First-principles data

Task: estimate the LAK on r2SCAN geometries result for an O atom (neighbours Ga at 1.84 Å (which has 4 O), Zn at 1.91 Å (4 O), Zn at 2.01 Å (3 O); 3.02 Å from the defect) at interstitial H (charge -1; as H on metal; nearest metals Zn at 1.7 Å, Zn at 1.8 Å, Ga at 3.3 Å, In at 3.5 Å and In at 3.6 Å) in amorphous InGaZnO4 of low density (5.24 g/cm³) (remark: such values missed their lab check; a learned potential made the glass; usually not the lowest form at this charge; includes a lasting rearrangement of the glass).
Answer: ¹⁷O quadrupole coupling constant (C_Q) 3.75 MHz and EFG asymmetry parameter η 0.43